## Fe2C (Pnnm), (011) surface, slab: large
RPBE results
ΔE_H (RPBE): 0.11 eV

## Nd4SmTbTa2N8 (20-1) surface (No. 5)
RPBE results
ΔE_H (RPBE): -0.43 eV
ΔE_O (RPBE): -1.27 eV
RPBE adsorption energy difference E_ads(H) − E_ads(O): 0.84 eV

## Hg2SnGeAs4 (100) surface (No. 82)
RPBE results
remark: relaxed again to a volume 10% larger than its try's
ΔE_H (RPBE): 0.20 eV

## Zr5Bi3S (0001) surface (No. 193)
RPBE results
ΔE_H (RPBE): -0.73 eV

## IrIn3 (011) surface (No. 62)
RPBE results
ΔE_H (RPBE): -0.27 eV
ΔE_S (RPBE): -0.67 eV
RPBE adsorption energy difference E_ads(H) − E_ads(S): 0.40 eV

## TlCu6Pd25S14 (001) surface (No. 8)
RPBE results
ΔE_H (RPBE): -0.08 eV

## Mg5IrPt5Zn (132) surface (No. 44)
RPBE results
ΔE_H (RPBE): -0.79 eV
OH adsorption energy (RPBE): -0.90 eV
ΔE_H* − ΔE_OH* from RPBE: 0.11 eV

## IrBiSb (P21/c), (100) surface
RPBE results
ΔE_H (RPBE): -0.37 eV

## NiRu8Zn7Sb8 (111) surface (No. 225)
RPBE results
ΔE_H (RPBE): -0.30 eV

## Fe3Co4Ge (112) surface (No. 123), slab: large
RPBE results
ΔE_H (RPBE): -0.55 eV
ΔE_N (RPBE): -0.37 eV
RPBE adsorption energy difference E_ads(H) − E_ads(N): -0.18 eV

## BaB2C2 (P4/mbm), (001) surface, slab: large
RPBE results
ΔE_H (RPBE): -0.21 eV

## Ba8Bi2O11 (001) surface (No. 2)
RPBE results
ΔE_H (RPBE): 0.03 eV

## Ta4Nb4InSe3 (P4mm), (001) surface, slab: large
RPBE results
ΔE_H (RPBE): 0.20 eV
ΔE_N (RPBE): -1.32 eV
RPBE adsorption energy difference E_ads(H) − E_ads(N): 1.52 eV

## ScWC2 (102) surface (No. 62)
RPBE results
ΔE_H (RPBE): -0.62 eV

## Mo3NH3 (0001) surface (No. 164)
RPBE results
ΔE_H (RPBE): -0.72 eV
ΔE_H* − ΔE_OH* from RPBE: -1.65 eV

## Mn3CuAl3Si (122) surface (No. 38), slab: large
RPBE results
ΔE_H (RPBE): -0.40 eV
ΔE_N (RPBE): -0.38 eV
RPBE adsorption energy difference E_ads(H) − E_ads(N): -0.02 eV

## Ni26Bi15S16 (P1), (001) surface
RPBE results
remark: relaxed again to a volume 9% larger than its try's
ΔE_H (RPBE): -0.22 eV

## RhPdAuIn2 (Cmmm), (511) surface
RPBE results
ΔE_H (RPBE): -0.18 eV

## B2 CoGa (Pm-3m), (110) surface, slab: large
RPBE results
ΔE_H (RPBE): -0.29 eV
ΔE_Cl (RPBE): -0.62 eV
RPBE adsorption energy difference E_ads(H) − E_ads(Cl): 0.33 eV

## MnP-type palladium monosilicide (011) surface (No. 62)
RPBE results
ΔE_H (RPBE): -0.50 eV

## tetragonal MnFeAs (001) surface, slab: large
RPBE results
ΔE_H (RPBE): 0.38 eV
CO adsorption energy (RPBE): -0.92 eV
ΔE_H* − ΔE_CO* from RPBE: 1.30 eV

## ScHf8TiN12 (001) surface (No. 10), slab: large
RPBE results
ΔE_H (RPBE): -0.42 eV
ΔE_S (RPBE): -0.66 eV
RPBE adsorption energy difference E_ads(H) − E_ads(S): 0.24 eV

## Mn2AlSi (I4/mmm), (112) surface
RPBE results
ΔE_H (RPBE): -0.39 eV
ΔE_N (RPBE): -0.28 eV
RPBE adsorption energy difference E_ads(H) − E_ads(N): -0.11 eV

## zinc-blende AlP (F-43m), (110) surface
RPBE results
ΔE_H (RPBE): 0.70 eV

## CrSn6Ge6Te13 (31-42) surface (No. 146), slab: large
RPBE results
ΔE_H (RPBE): 0.36 eV
CO adsorption energy (RPBE): -0.59 eV
ΔE_H* − ΔE_CO* from RPBE: 0.94 eV

## Y3Ir2In3 (10-10) surface (No. 189)
RPBE results
ΔE_H (RPBE): -0.43 eV
ΔE_S (RPBE): -2.06 eV
RPBE adsorption energy difference E_ads(H) − E_ads(S): 1.63 eV

## Li3Zr12O8N8 (001) surface (No. 10), slab: large
RPBE results
ΔE_H (RPBE): 0.50 eV

## W2Ge (001) surface (No. 129), slab: large
RPBE results
ΔE_H (RPBE): 0.09 eV
ΔE_Cl (RPBE): -0.46 eV
RPBE adsorption energy difference E_ads(H) − E_ads(Cl): 0.55 eV

## Mg2Ti3Pd23 (0001) surface (No. 166), slab: large
RPBE results
ΔE_H (RPBE): -0.43 eV
OH adsorption energy (RPBE): 1.01 eV
ΔE_H* − ΔE_OH* from RPBE: -1.44 eV

## Mg8TiHg7 (Pmm2), (100) surface
RPBE results
ΔE_H (RPBE): -0.06 eV

## HfGaGe (No. 63)
RPBE results
ΔE_H (RPBE): -0.43 eV

## MgCo10Zn4Si5 (001) surface (No. 83), slab: large
RPBE results
ΔE_H (RPBE): -0.42 eV